Calculated properties

MoW2S4Se2 (P-3m1) by r²SCAN+rVV10 -> density of electronic states g(E) within roughly 0.2 eV on either side of the Fermi level 0.377 states/eV per atom
InAl4N2As3 (R3m), fixed InGa4N2As3 cell by revTPSS -> density of electronic states g(E) within roughly 0.2 eV on either side of the Fermi level 0.074 states/eV per atom
BaMnAlIn2 (P4/mmm) by DFT-LDA -> density of electronic states g(E) within roughly 0.2 eV on either side of the Fermi level 0.442 states/eV per atom
Ba3GeAlSn2 (Imm2), -1.5% uniaxial strain along [100] by r²SCAN+D3(BJ) -> density of electronic states g(E) within roughly 0.2 eV on either side of the Fermi level 0.476 states/eV per atom, elastic strain energy 1.672 meV atom⁻¹, σ (uniaxial, tension positive) -0.982 GPa